Computed values

With DD-RSH-CAM, as a correction to r²SCAN+rVV10, we obtain for the (0001) facet of Mg11Al2O2(NH)2(CN2)9Cl2 (#164) (remark: the crystal distorts in a learned potential) an E_vac − E_VBM (DD-RSH-CAM, lowest-energy surface) of 2.40 eV and a DD-RSH-CAM electron affinity of 0.11 eV. With DD-RSH-CAM, as a correction to r²SCAN, we obtain for the (111) facet of K8SiTe3F6 (#221) an E_vac − E_VBM (DD-RSH-CAM, lowest-energy surface) of 4.92 eV and a DD-RSH-CAM electron affinity of 0.21 eV. With DD-RSH-CAM, with the vacuum from r²SCAN, we obtain for the (0001) surface of Ba2PbB6O12 (R-3) an E_vac − E_VBM (DD-RSH-CAM, lowest-energy surface) of 6.56 eV.